Calculated properties

We ran r2SCAN on a learned potential's geometries on a single He atom inserted into amorphous WN (ensemble average over cells) (remark: a learned potential made the glass) and found that its mean jump distance along the easiest infinite diffusion path is 2.7 Å.
When a single H atom inserted into amorphous Ti₄₇N₃₃O₂₀ (ensemble average over cells) is calculated with r2SCAN on a learned potential's geometries (remark: a learned potential made the glass), the mean jump distance along the easiest infinite diffusion path is 1.8 Å.